Computed values

[transition-state theory on r2SCAN+rVV10] amorphous HfO2 with 6.7 OH per nm², reaction O-H* + HfI4 → O-HfI3* + HI at a full inhibitor layer of acetylacetone (enol) (bound by Hacac + OH* → C5H7O2* + H2O; 3.3 per nm²), less one molecule per cell,, 1.19 nm² cell, gas at 10 Pa (remark: not checked against measurements; an unconfirmed saddle; one patch of a glass that a learned potential made; with estimated vibrations): Arrhenius activation energy at 250 °C, relative to the adsorbed state = 1.23 eV, log10 of the frequency factor for reaction of the adsorbed molecule in s⁻¹ at 250 °C = 13.1, decadic logarithm of the rate coefficient in s⁻¹ for reaction out of the adsorbed state at 250 °C = 1.2, log10 of the reverse rate constant in s⁻¹ at 250 °C = -1.4, log10 of the reactive sticking probability at 250 °C = -3.8
[r2SCAN with HSE06 band edges] zincblende Ge0.5Si0.5, Co-for-Si substitution (remark: unreliable, as a larger cell changes the relaxation energy greatly; this method missed its lab check on levels): average vibrational quantum for electron capture by a centre of charge 0 = 32 meV
[r²SCAN] a-InGaZnO (In:Ga:Zn = 10:1:1), O atom (bonded to 3 In; 3.03 Å from the defect) at interstitial H (charge -1; as H on metal; nearest metals In at 1.8 Å, In at 2.1 Å, Ga at 2.9 Å, In at 3.6 Å and In at 3.7 Å) (remark: not checked against measurements; a learned potential made the glass; usually not the lowest form at this charge; without the cell's charged background, about 0.2 eV higher per unit of positive charge; with the core hole its sign may differ): ΔEB(O 1s, initial state) with respect to the pristine-film O average = -0.79 eV, change in the atom's initial-state O 1s binding energy on introducing the defect = -0.64 eV
[r2SCAN+rVV10] Si(nPr)Cl3 adsorbed on hydroxylated monoclinic ZrO2(-111), with 4.5 bridging OH per nm², coverage 0.75 per nm², reacted: split into SiC3H7Cl2 (on O and Zr) and Cl (on Zr), 1 Si-Cl bond opened (remark: not checked against measurements; other products may be lower): reactive chemisorption energy, gas-phase reference (negative = exothermic) = -2.50 eV